TaW₂B₃ [Cmcm, no. 63] was studied in DFT (r2SCAN), where its bulk modulus equals 338 GPa. BaCdSiTe₄ [I222, no. 23] was studied in r2SCAN+rVV10, where its bulk modulus equals 25 GPa. Sn2GeO6 [P321] was studied in DFT (r2SCAN), where its bulk modulus equals 217 GPa. Sr3Pd2B2ON2 [I4/mmm] was studied in r2SCAN+rVV10, where its bulk modulus equals 111 GPa. Ge₅O(AsO₄)₆ [R3̄, no. 148] was studied in DFT (r2SCAN), where its bulk modulus equals 64 GPa. Zr₈Ti₁₅GeO₄₇ [P1, no. 1] was studied in DFT (r2SCAN), where its bulk modulus equals 189 GPa. W₂MoGe [P4/nmm, no. 129] was studied in DFT (r2SCAN), where its bulk modulus equals 254 GPa. Within DFT (r2SCAN), SrIr₂BeB [I4mm, no. 107] is found to have a bulk modulus of 97 GPa. Within DFT (r2SCAN), Pd₁₁Ag₂₄Sb [Cm, no. 8] is found to have a bulk modulus of 122 GPa. La₃AlSe₆ [Cmc2₁, no. 36] was studied in DFT (r2SCAN), where its bulk modulus equals 52 GPa. Sr₆Mg₁₃Sb₁₃ [P3̄, no. 147] was studied in DFT (r2SCAN), where its bulk modulus equals 39 GPa. Within r2SCAN+U, Ir₂Mo₃O₁₂ [Ia3̄d, no. 230] is found to have a bulk modulus of 68 GPa. Within DFT (r2SCAN), wurtzite-kesterite copper zinc silicon selenide is found to have a bulk modulus of 70 GPa. Within r2SCAN+rVV10, KLiPt₃Zn₂Ga₃ [P4/nmm, no. 129] is found to have a bulk modulus of 61 GPa. Within DFT (r2SCAN), ordered Hf₀.₅Zr₀.₅N [I4₁/amd, no. 141] is found to have a bulk modulus of 273 GPa. Within DFT (PBEsol), CaScSb [P4/nmm, no. 129] is found to have a bulk modulus of 52 GPa. Within r2SCAN+rVV10, Ca2LaAl3Sn2O12 [I41/acd] is found to have a bulk modulus of 151 GPa. AgTeO₃ [P2₁/m, no. 11] was studied in DFT (r2SCAN), where its bulk modulus equals 82 GPa. half-Heusler niobium iron antimonide was studied in DFT (r2SCAN), where its bulk modulus equals 179 GPa. Within r2SCAN+U, Cu₂ZrO₄ [I4₁/a, no. 88] is found to have a bulk modulus of 214 GPa. WMoO6 [P21] was studied in DFT (r2SCAN), where its bulk modulus equals 36 GPa. IrZn [P6̄m2, no. 187] was studied in DFT (PBEsol), where its bulk modulus equals 240 GPa. Within DFT (r2SCAN), Cu2Se [P43212] is found to have a bulk modulus of 85 GPa. MoSiO5 [Pnma] was studied in r2SCAN+U+rVV10, where its bulk modulus equals 56 GPa.